Calculated properties

Calculations on N at the coincidence interface of Mo(110) with N-terminated wurtzite AlN(000-1) (Γ = 1/0.84 atoms/nm², 6:5 interface supercell, twisted by 19.5°, AlN lattice strained 1.4% and -0.6%) with PBEsol (remark: the same calculation in r2SCAN missed its lab check; an idealized interface, with no sites tried inside the AlN; includes a transfer of charge that parted faces wouldn't have) yield a Rice-Wang change in the work of separation per solute atom (negative if embrittling) (solute on the AlN fracture surface) of 0.35 eV.
Calculations on N at the Σ3 (112)[1-10] symmetric tilt grain boundary in fcc Ir (one solute atom per 0.72 nm²) with RPBE (remark: only its sign in r2SCAN was checked against measurements) yield a Rice-Wang change in the work of separation per solute atom (negative if embrittling) (solute left where the cleavage finds it) of -2.07 eV.
With PBEsol, we obtain for Sn at the Σ3 (111)[1-10] symmetric tilt grain boundary of bcc Mo (areal solute density 1/0.69 nm⁻²) (remark: only its sign in r2SCAN was checked against measurements) a Rice-Wang change in the work of separation per solute atom (negative if embrittling) (solute at its most stable site on either fracture surface) of -1.44 eV.
Calculations on Mo at the (10-11)[1-210] symmetric tilt grain boundary in hcp Ru (one solute atom per 0.66 nm²) with PBEsol (remark: only its sign in r2SCAN was checked against measurements) yield a Rice-Wang change in the work of separation per solute atom (negative if embrittling) (solute at its most stable site on either fracture surface) of -0.04 eV.
With RPBE, we obtain for Pd at the coincidence interface of Cu(111) with N-terminated WC-type TaN(0001) (one solute atom per 0.66 nm², matched at 4:3 surface cells, rotated by 30°, TaN strained by -0.6% and -0.6%) (remark: the same calculation in r2SCAN missed its lab check; an idealized interface, with no sites tried inside the TaN; the fracture surfaces are metastable) a Rice-Wang change in the work of separation per solute atom (negative if embrittling) (solute on the Cu fracture surface) of -0.07 eV.
Calculations on O dopant at the coincident-lattice interphase boundary between Ir(111) and body-centred cubic Ta(110) (one impurity atom per 0.77 nm², near-coincidence match of 6:5 surface cells, in-plane rotation 19.5°, misfit accommodated by straining the tantalum 0.8% and -1.3%) with PBEsol (remark: the same calculation in r2SCAN missed its lab check; an idealized interface, with no sites tried inside the Ta; the conductor would break within itself first) yield a Rice-Wang change in the work of separation per solute atom (negative if embrittling) (solute on the Ir fracture surface) of 1.56 eV.
Calculations on NiSi (MnP-type), (110) twin boundary, Cl on Ni site (areal solute density 1/0.68 nm⁻²) with PBEsol (remark: not checked against measurements; the fracture surfaces are metastable) yield a Rice-Wang change in the work of separation per solute atom (negative if embrittling) (solute left where the cleavage finds it) of -4.75 eV.
Calculations on Cl segregated to the coincidence interface between Ir(111) and N-terminated wurtzite AlN(000-1) (Γ = 1/0.77 atoms/nm², 4:3 interface supercell, twisted by 30°, AlN lattice strained 1% and 1%) with PBEsol (remark: the same calculation in r2SCAN missed its lab check; an idealized interface, with no sites tried inside the AlN; includes a transfer of charge that parted faces wouldn't have) yield a Rice-Wang change in the work of separation per solute atom (negative if embrittling) (solute on the AlN fracture surface) of -2.78 eV.
Calculations on Cl in place of Si at the Σ = 5 (310) symmetric tilt grain boundary (tilt axis [001]) in fluorite NiSi2 (areal solute density 1/0.92 nm⁻²) with PBEsol (remark: not checked against measurements; the fracture surfaces are metastable; the cut leaves faces that lie above the crystal's plain ones) yield a Rice-Wang change in the work of separation per solute atom (negative if embrittling) (solute at its most stable site on either fracture surface) of -2.41 eV.
With PBEsol, we obtain for P in place of Co at the Σ = 5 (310) symmetric tilt grain boundary (tilt axis [001]) in fluorite CoSi2 (areal solute density 1/0.89 nm⁻²) (remark: not checked against measurements; the fracture surfaces are metastable) a Rice-Wang change in the work of separation per solute atom (negative if embrittling) (solute left where the cleavage finds it) of -1.44 eV.
With r²SCAN+rVV10, we obtain for interstitial O at the coincidence interface of Al3Sc(111) with two sheets of graphene (one solute atom per 0.87 nm², matched at 3:16 surface cells, rotated by 30°, graphene strained by 1.8% and 1.8%) (remark: the same calculation in r2SCAN missed its lab check; an idealized interface, with no sites tried inside the graphene) a Rice-Wang change in the work of separation per solute atom (negative if embrittling) (solute on the Al3Sc fracture surface) of -0.01 eV and a change in the work of separation per area (solute on the Al3Sc fracture surface) of 0.00 J/m².
Calculations on interfacial H in the Rh(111)/N-TiN(111) coincidence interface (N-terminated TiN) (Γ = 1/1.00 atoms/nm², 16:13 interface supercell, twisted by 13.9°, TiN lattice strained -0.4% and -0.4%) with RPBE (remark: the same calculation in r2SCAN missed its lab check; an idealized interface, with no sites tried inside the TiN) yield a Rice-Wang change in the work of separation per solute atom (negative if embrittling) (solute on the TiN fracture surface) of -1.41 eV.
With r2SCAN, we obtain for interstitial O at the coincidence interface of Al-terminated θ-CuAl2(001) with Ti(0001) (one solute atom per 1.08 nm², matched at 3:15 surface cells, rotated by 15°, Ti strained by 0.1% and -3.6%) (remark: this method missed its lab check; an idealized interface, with no sites tried inside the Ti; the partner has distorted; the host has moments that may be an artifact; the interface was relaxed in a higher electronic state; the fracture surfaces are metastable; the conductor would break within itself first) a Rice-Wang change in the work of separation per solute atom (negative if embrittling) (solute on the CuAl2 fracture surface) of 0.29 eV and a change in the work of separation per area (solute on the CuAl2 fracture surface) of 0.04 J/m².
With PBEsol, we obtain for Al3Sc (L12, Cu3Au structure type), Σ5 (210)[001] symmetric tilt GB, Ni on Al site (areal solute density 1/1.12 nm⁻²) (remark: not checked against measurements) a Rice-Wang change in the work of separation per solute atom (negative if embrittling) (solute left where the cleavage finds it) of 1.23 eV.
Calculations on Zn dopant at the coincident-lattice interphase boundary between Cu(111) and body-centred cubic Ta(110) (one impurity atom per 0.78 nm², near-coincidence match of 14:10 surface cells, in-plane rotation 10.2°, misfit accommodated by straining the tantalum 3.1% and -2.7%) with PBEsol (remark: the same calculation in r2SCAN missed its lab check; an idealized interface, with no sites tried inside the Ta; the conductor would break within itself first) yield a Rice-Wang change in the work of separation per solute atom (negative if embrittling) (solute on the Ta fracture surface) of 0.16 eV.
With rev-vdW-DF2, we obtain for interstitial O at the coincidence interface of tetragonal MoSi2(110) with two sheets of graphene (interfacial area of 0.71 nm² per solute, 4:13 surface-cell matching, rotated 13.9°, strains of 2.1% and 1.8% applied to the graphene) (remark: the same calculation in r2SCAN missed its lab check; an idealized interface, with no sites tried inside the graphene) a Rice-Wang change in the work of separation per solute atom (negative if embrittling) (solute on the graphene fracture surface) of 3.93 eV.
With PBEsol, we obtain for P incorporated on the Si sublattice where Si-terminated CoSi2(111) meets Ta-terminated WC-type TaN(0001) in a coincidence lattice (Γ = 1/0.86 atoms/nm², 7:12 interface supercell, twisted by 10.9°, TaN lattice strained -2.2% and -2.2%) (remark: the same calculation in r2SCAN missed its lab check; an idealized interface, with no sites tried inside the TaN; the conductor would break within itself first) a Rice-Wang change in the work of separation per solute atom (negative if embrittling) (solute on the TaN fracture surface) of -0.06 eV.
With RPBE, we obtain for phosphorus at the coincidence-lattice interface between the (110) face of Mo and the (001) face of TiN (Γ = 1/0.84 atoms/nm², 12:10 interface supercell, twisted by 26.2°, TiN lattice strained -1.9% and -4.1%) (remark: the same calculation in r2SCAN missed its lab check; an idealized interface, with no sites tried inside the TiN; the fracture surfaces are metastable) a Rice-Wang change in the work of separation per solute atom (negative if embrittling) (solute on the TiN fracture surface) of 2.97 eV.
With PBEsol, we obtain for Ti at the Rh(111)/TaN(0001) coincidence interface with Ta-terminated WC-type TaN (Γ = 1/1.00 atoms/nm², 16:13 interface supercell, twisted by 13.9°, TaN lattice strained 1.5% and 1.5%) (remark: the same calculation in r2SCAN missed its lab check; an idealized interface, with no sites tried inside the TaN; the conductor would break within itself first) a Rice-Wang change in the work of separation per solute atom (negative if embrittling) (solute on the TaN fracture surface) of 2.42 eV.
With PBEsol, we obtain for Se solute at the Σ5(310)[001] STGB in fcc Cu (areal solute density 1/0.81 nm⁻²) (remark: only its sign in r2SCAN was checked against measurements) a Rice-Wang change in the work of separation per solute atom (negative if embrittling) (solute left where the cleavage finds it) of -1.69 eV.
With PBEsol, we obtain for B segregated to the coincidence interface between Ru(0001) and O-terminated alpha-quartz SiO2(0001) (Γ = 1/0.82 atoms/nm², 13:4 interface supercell, twisted by 13.9°, SiO2 lattice strained -0.9% and -0.9%) (remark: the same calculation in r2SCAN missed its lab check; an idealized interface, with no sites tried inside the SiO2; the fracture surfaces are metastable; the bare oxygen-rich face may have a lower form) a Rice-Wang change in the work of separation per solute atom (negative if embrittling) (solute on the Ru fracture surface) of 1.62 eV.
With r2SCAN, we obtain for B dopant at the coincident-lattice interphase boundary between Ru(0001) and body-centred cubic Ta(110) (one impurity atom per 0.76 nm², near-coincidence match of 6:5 surface cells, in-plane rotation 19.5°, misfit accommodated by straining the tantalum 0.2% and -1.8%) (remark: this method missed its lab check; an idealized interface, with no sites tried inside the Ta; the conductor would break within itself first) a Rice-Wang change in the work of separation per solute atom (negative if embrittling) (solute on the Ta fracture surface) of -0.04 eV and a change in the work of separation per area (solute on the Ta fracture surface) of -0.01 J/m².
Calculations on N impurity at the coincidence-matched Ir(111)/bilayer-graphene heterointerface (interfacial area of 0.83 nm² per solute, 13:16 surface-cell matching, rotated 13.9°, strains of -0.5% and -0.5% applied to the graphene) with RPBE+D4 (remark: the same calculation in r2SCAN missed its lab check; an idealized interface, with no sites tried inside the graphene) yield a Rice-Wang change in the work of separation per solute atom (negative if embrittling) (solute on the Ir fracture surface) of -0.19 eV.
With PBEsol, we obtain for H in an interstice of the coincidence-type interphase boundary between (110)-oriented tetragonal MoSi2 and (0001)-oriented, Ta-terminated WC-type TaN (Γ = 1/0.71 atoms/nm², 4:9 interface supercell, twisted by 0.1°, TaN lattice strained 2.8% and 2.5%) (remark: the same calculation in r2SCAN missed its lab check; an idealized interface, with no sites tried inside the TaN; the conductor would break within itself first) a Rice-Wang change in the work of separation per solute atom (negative if embrittling) (solute on the TaN fracture surface) of -1.54 eV.
With r2SCAN, we obtain for chlorine substituting for aluminum at the Σ5 (310)[001] symmetric tilt grain boundary in θ-CuAl2 (areal solute density 1/0.91 nm⁻²) (remark: not checked against measurements) a Rice-Wang change in the work of separation per solute atom (negative if embrittling) (solute at its most stable site on either fracture surface) of -2.04 eV, a change in the work of separation per area (solute at its most stable site on either fracture surface) of -0.36 J/m² and a free-surface segregation energy from a substitutional site in bulk CuAl2 (negative if bound) (solute at its most stable site on either fracture surface) of -3.33 eV.
Calculations on fcc Rh Σ5 (001) twist grain boundary containing F (areal solute density 1/0.72 nm⁻²) with PBEsol (remark: only its sign in r2SCAN was checked against measurements) yield a Rice-Wang change in the work of separation per solute atom (negative if embrittling) (solute at its most stable site on either fracture surface) of -2.85 eV.
With r2SCAN, we obtain for Ti_Si at the (211) twin boundary in C11b WSi2 (areal solute density 1/0.85 nm⁻²) (remark: not checked against measurements) a Rice-Wang change in the work of separation per solute atom (negative if embrittling) (solute left where the cleavage finds it) of 1.49 eV, a change in the work of separation per area (solute left where the cleavage finds it) of 0.28 J/m² and a free-surface segregation energy from a substitutional site in bulk WSi2 (negative if bound) (solute left where the cleavage finds it) of -0.96 eV.
With r2SCAN, we obtain for chromium at the coincidence-lattice interface of copper (111) with the oxygen-terminated (0001) face of α-phase Al2O3 (Γ = 1/0.72 atoms/nm², 13:4 interface supercell, twisted by 13.9°, Al2O3 lattice strained -4.2% and -4.2%) (remark: this method missed its lab check; an idealized interface, with no sites tried inside the Al2O3; a lower, rearranged form isn't counted; the host has moments that may be an artifact; the conductor would break within itself first; the fracture surfaces are metastable; the bare oxygen-rich face may have a lower form) a Rice-Wang change in the work of separation per solute atom (negative if embrittling) (solute on the Cu fracture surface) of 3.16 eV and a change in the work of separation per area (solute on the Cu fracture surface) of 0.70 J/m².
Calculations on Tl at the Σ9 (221)[1-10] symmetric tilt grain boundary in fcc Au (one solute atom per 0.77 nm²) with r2SCAN (remark: only its sign was checked against measurements) yield a Rice-Wang change in the work of separation per solute atom (negative if embrittling) (solute at its most stable site on either fracture surface) of -0.89 eV and a change in the work of separation per area (solute at its most stable site on either fracture surface) of -0.19 J/m².
Calculations on P replacing Si at the (113) twin boundary in C54-phase TiSi2 (solute coverage of one atom per 0.72 nm², a < b < c setting) with r2SCAN (remark: not checked against measurements; the fracture surfaces are metastable) yield a Rice-Wang change in the work of separation per solute atom (negative if embrittling) (solute at its most stable site on either fracture surface) of -0.67 eV, a change in the work of separation per area (solute at its most stable site on either fracture surface) of -0.15 J/m² and a free-surface segregation energy from a substitutional site in bulk TiSi2 (negative if bound) (solute at its most stable site on either fracture surface) of -0.87 eV.
Calculations on Cu substituting for Ru at the Σ3 (111)[1-10] symmetric tilt grain boundary in RuAl with the CsCl structure (areal solute density 1/0.62 nm⁻²) with r2SCAN (remark: not checked against measurements; the fracture surfaces are metastable) yield a Rice-Wang change in the work of separation per solute atom (negative if embrittling) (solute at its most stable site on either fracture surface) of -1.40 eV, a change in the work of separation per area (solute at its most stable site on either fracture surface) of -0.36 J/m² and a free-surface segregation energy from a substitutional site in bulk RuAl (negative if bound) (solute at its most stable site on either fracture surface) of -1.23 eV.
With r2SCAN, we obtain for an interstitial C atom at the commensurate interface between the Si-terminated (111) surfaces of CoSi2 and 3C-SiC (Γ = 1/1.10 atoms/nm², 9:13 interface supercell, twisted by 13.9°, SiC lattice strained 1.5% and 1.5%) (remark: this method missed its lab check; an idealized interface, with no sites tried inside the SiC) a Rice-Wang change in the work of separation per solute atom (negative if embrittling) (solute on the CoSi2 fracture surface) of 1.20 eV and a change in the work of separation per area (solute on the CoSi2 fracture surface) of 0.17 J/m².